Simulation summary

RPBE//r²SCAN+rVV10 predicts that the reaction SiMe3(NHSiMe3) → SiMe3* + NHSiMe3* (dissociative adsorption) on bare Si(100)-p(2×2) with buckled dimers (simulation cell of area 1.18 nm²) (remark: r2SCAN+rVV10 missed its lab check on barriers) has an activation energy from the adsorbed state of 0.26 eV, an energy of the activated complex with the isolated reactants taken as zero of 0.97 eV, an activation barrier for the reverse reaction of 1.98 eV and an overall activation energy (maximum energy increase from any state to any later state) of 0.97 eV.

RPBE//r²SCAN+rVV10 predicts that the etch step (*O)SiF3 + Cl(g) → *O• + SiClF3(g) (Cl• breaking the last Si-O back bond, from the Si side; once the site has reacted with 1 HF) on amorphous SiO2 with 4.1 F per nm² (at a site where one Si atom starts bonded to F at 1.56, F at 1.56, F at 1.57, O at 1.60 Å, 1.45 nm² cell) (remark: r2SCAN+rVV10 missed its lab check on barriers; one patch of a glass that a learned potential made; one site of one small amorphous model; semilocal DFT tends to lower or remove radicals' barriers; the surface is metastable, as it has a lower form) has an activation energy from the adsorbed state of 0.88 eV, a reverse reaction barrier with the products still adsorbed of 0.07 eV and a largest cumulative energy rise from any state to a later one on the reaction and desorption pathway of 0.99 eV.

r²SCAN+rVV10 predicts that the reaction Ga(C2H5)2* → GaC2H5* + H* + C2H4(g) (β-hydride elimination; the group's β H atom goes to a surface Ga atom that is three or more bonds from its site) at two bonded surface atoms (Ga-H and Sb-Ga(C2H5)2) on otherwise uncovered (110) surface of GaSb (surface supercell of 1.58 nm²) (remark: not checked against measurements) has an energy barrier of 1.35 eV, a reverse activation barrier measured from the adsorbed final state of 0.49 eV and a max(E_j − E_i) over all states i and later states j of the reaction path, including the desorbed state of 1.49 eV.

RPBE//r²SCAN+rVV10 gives the etch step CF4(g) → CF2 (on 1 N) + 2 F (each on 1 Si), with the surface's Si-N formed (CF4 breaking its C-F bond) on Si3N4(0001) (β phase, bare surface) (cell area 1.50 nm²) (remark: not checked against measurements; the surface is metastable, as it has a lower form) an activation energy from the adsorbed state of 0.41 eV, a relative energy of the transition state, with the separated reactants as zero of 0.73 eV, an activation energy of the reverse reaction of 4.45 eV and an overall energy barrier (largest energy rise from any state to any later state) of 0.73 eV.

ωB97M-V//r²SCAN+rVV10 predicts that the etch step CH3Cl(g) → CH3 (on 1 O) + Cl (on 1 Al), with the surface's O-Al and O-Al formed (CH3Cl breaking its C-Cl bond) on clean α-Al2O3(0001) surface (cell area 1.37 nm²) (remark: not checked against measurements) has an activation energy from the adsorbed state of 1.32 eV, a relative energy of the transition state, with the separated reactants as zero of 0.39 eV and an activation energy of the reverse reaction of 2.25 eV.

RPBE//r²SCAN+rVV10 gives the etch step *AlF + *N + HF(g) + H2O(g) → *AlF-F + *N-H + H2O(g), where F is shared with Al (HF splitting its H-F bond over AlF and N, with H2O as the proton's relay) on AlN(10-10), with one F on each top Al and one H on each top N (0.93 nm² cell) (remark: not checked against measurements) an activation energy from the adsorbed state of 2.99 eV, a transition-state energy minus the sum of the isolated reactant energies of 2.47 eV and an E(TS) − E(adsorbed products) of 0.44 eV.

rev-vdW-DF2//r²SCAN+rVV10 predicts that the reaction Br* + H* → HBr(g) (recombinative desorption) at two neighbouring rebonded atoms at a step's foot (Si-Br and Ge-H) on stepped Si(001)-(2×1) with rebonded SB steps, H-terminated except at the reaction site (surface supercell of 4.73 nm²) (remark: r2SCAN+rVV10 missed its lab check on barriers; a lower path may exist; no saddle was found) has an energy barrier of 2.79 eV.

HSE06-D3(BJ)//r²SCAN+rVV10 predicts that the etch step (*Ge)(*GeH)2GeF + H2O(g) → (*GeH)2GeF(OH) + *GeH (H2O breaking the Ge-Ge back bond) on (110)-oriented germanium in which every top surface atom carries one H atom (in-plane cell area of 1.36 nm²) (remark: r2SCAN+rVV10 missed its lab check on barriers) has an activation energy from the adsorbed state of 1.56 eV, a transition-state energy minus the sum of the isolated reactant energies of 1.27 eV and a reverse barrier height of 0.86 eV.

HSE06-D3(BJ)//r²SCAN+rVV10 predicts that the ligand transfer F* + TiCl4 → Cl* + TiFCl3, which hands Cl to a top La atom (originally bonded to 9 F; already with 1 Cl in place of as many F) on LaF3 surface with (0001) orientation (cell area 1.33 nm²) (remark: r2SCAN+rVV10 missed its lab check on barriers; a lower path may exist; other bonds change too) has an activation energy from the adsorbed state of 0.44 eV, a relative energy of the transition state, with the separated reactants as zero of -0.98 eV, a reverse reaction barrier with the products still adsorbed of 0.83 eV and a largest cumulative energy rise from any state to a later one on the reaction and desorption pathway of 1.38 eV.

rev-vdW-DF2 on r²SCAN+rVV10 geometries gives the reaction La-O + NH3 → La-NH2 + H-O of one molecule with one La-O bond in La2Si2O7 in non-crystalline form (for one 2.43 Å La–O linkage taken as typical, its attacked La having 8 bonds to O and its outgoing O having 1 to Si and 2 to La, at 108° and 157° to the linkage) (remark: barely checked against measurements; a learned potential made the glass; other bonds change too; probably about 0.2 eV too low, to judge by coupled cluster on molecules; the search is unsure in glasses with a metal; a higher saddle may lie on the way) an energy barrier relative to the most stable pre-reaction complex at the bond of 0.45 eV.

rev-vdW-DF2//r²SCAN+rVV10 gives the etch step (*C)3Si• + CH3F(g) → (*C)3SiF + CH3(g) (the dangling bond taking F from CH3F) on 4H-SiC(0001), with one H on each top Si atom (0.98 nm² cell) (remark: r2SCAN+rVV10 missed its lab check on barriers; a barrierless path may exist; on the hexagonally stacked one of this polytype's two terraces; semilocal DFT tends to lower or remove radicals' barriers) an activation energy from the adsorbed state of 0.43 eV, a transition-state energy minus the sum of the isolated reactant energies of 0.30 eV and an E(TS) − E(adsorbed products) of 1.94 eV.

RPBE//r²SCAN+rVV10 gives the reaction O-H* + AlCl3 → O-AlCl2* + HCl (first ligand exchange) on hydroxylated wurtzite ZnO(10-10) with 3.0 singly coordinated (terminal) OH, 3.0 bridging OH and 3.0 H2O per nm² (surface supercell of 1.34 nm²) (remark: r2SCAN+rVV10 missed its lab check on barriers; other bonds change too) an activation barrier from an intermediate of 0.71 eV, a ΔE‡ measured from the infinitely separated reactants of -0.75 eV, an activation energy of the reverse reaction starting from an intermediate of 0.57 eV and a max(E_j − E_i) over all states i and later states j of the reaction path, including the desorbed state of 0.71 eV.